Computed values

Crystal	Space group	Case	Theory	Remark	Highest optical phonon frequency at Γ [cm-1]
RhNi₃	I4/mmm	-	PET-OMat-S (machine-learned potential)	without LO-TO splitting	262
Y₂IrNi₃	R3̄m	-	DFT (r2SCAN)	without LO-TO splitting	254
CaLi₂Zn₂	I4/mmm	at the lattice parameters of CaCu₂Zn₂	PET-OMat-S (machine-learned potential)	without LO-TO splitting	435
cubic TiS2	Fd-3m	-	DFT (r2SCAN)	without LO-TO splitting	382